First-principles data

Crystal  System  Functional  Remark  ¹¹⁵In C_Q [MHz]
amorphous InGaZnO4  In atom (bonded to 6 O; 3.66 Å from the defect) at interstitial H (charge -1; as H on metal; nearest metals Zn at 1.8 Å, In at 1.8 Å, In at 2.6 Å, In at 3.2 Å and Ga at 3.3 Å)  HSE06 on r2SCAN geometries  such values missed their lab check, which had only other elements; a learned potential made the glass; usually not the lowest form at this charge; includes a lasting rearrangement of the glass  -338